Computed values

compound & space group & case & theory & calculated band gap [eV] \\
\hline
Ta6Fe7(10-11) surface & R-3m, rhombohedral & 12.3 Å thick layer & PBEsol & 0.0 \\